DFT results

HSE06 + spin-orbit coupling gives Y4C7 [No. 14] an undoped σ/τ along the least conducting axis at 300 K of 0.00040 ×10¹⁸ per Ω m s, an undoped σ/τ along the least conducting axis at 600 K of 0.027 ×10¹⁸ per Ω m s and an undoped σ/τ along the least conducting axis at 900 K of 0.16 ×10¹⁸ per Ω m s. r2SCAN predicts that filled skutterudite BaRu4Sb12 has a zero-point volume expansion of 0.30 % of volume, an average atomic volume at 300 K of 24.47 Å3/atom, a density at 300 K of 7.99 g/cm3, a static-lattice bulk modulus of 99 GPa, a bulk modulus B at 0 K of 98 GPa and a bulk modulus B at 300 K of 95 GPa. r2SCAN predicts that SrTiGe2O7 [No. 5] has a peak center of the strongest Raman line of 535 cm-1, an area percentage of the strongest Raman peak of 14, a differential Raman cross section per unit volume of the strongest line of 93 ×10⁻⁹ per cm per sr, a combined scattering efficiency of all Raman-active modes of 680 ×10⁻⁹ per cm per sr and an average high-frequency dielectric constant ε∞ of 3.94. r2SCAN+U+rVV10 gives β-TiBr3 [P63/mcm] a titanium phonon band centre of 208 cm-1 and a bromine phonon band centre of 113 cm-1.